AlAs<sub>3</sub>Ga<sub>4</sub>N<sub>2</sub> (space group #160) | PET-OMat-S (machine-learned potential) | bulk elastic modulus 79 GPa
Mg<sub>4</sub>SSe<sub>2</sub>Te (space group #115) | DFT-r2SCAN | bulk elastic modulus 49 GPa
AgCdLa<sub>4</sub>Mg<sub>6</sub> (space group #42) | DFT-PBEsol | bulk elastic modulus 40 GPa
InPd (space group #221) | DFT-PBEsol | bulk elastic modulus 137 GPa
HfO<sub>7</sub>Si<sub>2</sub>Sn (space group #5) | DFT-PBEsol | bulk elastic modulus 123 GPa
AlB<sub>3</sub>N<sub>4</sub> (space group #215) | PET-OMAD-S (machine-learned potential) | bulk elastic modulus 304 GPa
CuNiPtW (space group #119) | PET-OMat-S (machine-learned potential) | bulk elastic modulus 236 GPa
In<sub>2</sub>Rh (space group #36) | DFT-HSE06 | bulk elastic modulus 96 GPa